Computed values

We ran r2SCAN+U on AlCrSnO6 (space group P4_2nm, no. 102) and found that its field gradient Vzz (Al) is 0.71 ×10²¹ V/m², its field gradient's asymmetry (Al) is 0.40, its quadrupole coupling size (Al) is 2.51 MHz, its highest NQR line (Al) is 0.731 MHz, its field gradient Vzz (Cr) is 7.50 ×10²¹ V/m² and its field gradient's asymmetry (Cr) is 0.17.
When ScZrSn (space group P4/nmm) is calculated with r²SCAN, the field gradient Vzz (Sc) is -2.56 ×10²¹ V/m², the field gradient's asymmetry (Sc) is 0.00, the quadrupole coupling size (Sc) is 13.6 MHz, the highest NQR line (Sc) is 2.92 MHz, the field gradient Vzz (Zr) is -0.82 ×10²¹ V/m² and the field gradient's asymmetry (Zr) is 0.00.
We ran r²SCAN on Na2Pb2Ge2O7 (space group P-3, no. 147) and found that its field gradient Vzz (Na) is 0.27 ×10²¹ V/m², its field gradient's asymmetry (Na) is 0.00, its quadrupole coupling size (Na) is 0.690 MHz, its highest NQR line (Na) is 0.345 MHz, its field gradient Vzz (Pb) is -38.2 ×10²¹ V/m² and its field gradient's asymmetry (Pb) is 0.00.
When FePd3 (space group R-3m, no. 166) is calculated with r²SCAN, the field gradient Vzz (Fe) is -2.03 ×10²¹ V/m² and the field gradient's asymmetry (Fe) is 0.00.